Computed values

formula & space group & theory & result \\
\hline
SrNd4Si3O13 & P63 & DFT (r2SCAN) & a-axis lattice thermal conductivity at 300 K (r2SCAN, phonon BTE) 1.72 W/(m·K); r2SCAN lattice thermal conductivity κL in the b direction at 300 K from the phonon Boltzmann equation 1.72 W/(m·K); lattice thermal conductivity κL in the c direction at 300 K from the phonon BTE with the r2SCAN functional 1.90 W/(m·K); κ-weighted median phonon MFP (r2SCAN, BTE, 300 K) 28.4 nm; mean κ_lat at 300 K with no phonon–isotope scattering (r2SCAN phonon BTE) 1.79 W/(m·K); r2SCAN BTE 4ph share of heat-carrying phonon scattering at T = 300 K 15.0 % \\
ZnAlSbTe & R3m & DFT (r2SCAN) & a-axis lattice thermal conductivity at 300 K (r2SCAN, phonon BTE) 16.05 W/(m·K); r2SCAN lattice thermal conductivity κL in the b direction at 300 K from the phonon Boltzmann equation 16.05 W/(m·K); lattice thermal conductivity κL in the c direction at 300 K from the phonon BTE with the r2SCAN functional 14.43 W/(m·K); κ-weighted median phonon MFP (r2SCAN, BTE, 300 K) 91.8 nm; mean κ_lat at 300 K with no phonon–isotope scattering (r2SCAN phonon BTE) 16.13 W/(m·K); Γ_4ph/Γ_total of heat-carrying phonons (r2SCAN, 300 K) 15 % \\
As3 Bi1 Cd2 Si2 & C2 & DFT (r2SCAN) & a-axis lattice thermal conductivity at 300 K (r2SCAN, phonon BTE) 3.43 W/(m·K); r2SCAN lattice thermal conductivity κL in the b direction at 300 K from the phonon Boltzmann equation 3.25 W/(m·K); lattice thermal conductivity κL in the c direction at 300 K from the phonon BTE with the r2SCAN functional 3.95 W/(m·K); κ-weighted median phonon MFP (r2SCAN, BTE, 300 K) 153.7 nm; mean κ_lat at 300 K with no phonon–isotope scattering (r2SCAN phonon BTE) 3.57 W/(m·K); r2SCAN BTE 4ph share of heat-carrying phonon scattering at T = 300 K 14.3 % \\
Cu2 Se3 Si1 Te1 Zn1 & Cm & DFT (r2SCAN) & a-axis lattice thermal conductivity at 300 K (r2SCAN, phonon BTE) 5.48 W/(m·K); r2SCAN lattice thermal conductivity κL in the b direction at 300 K from the phonon Boltzmann equation 5.09 W/(m·K); lattice thermal conductivity κL in the c direction at 300 K from the phonon BTE with the r2SCAN functional 5.18 W/(m·K); κ-weighted median phonon MFP (r2SCAN, BTE, 300 K) 135.7 nm; mean κ_lat at 300 K with no phonon–isotope scattering (r2SCAN phonon BTE) 5.31 W/(m·K); r2SCAN BTE 4ph share of heat-carrying phonon scattering at T = 300 K 12.2 % \\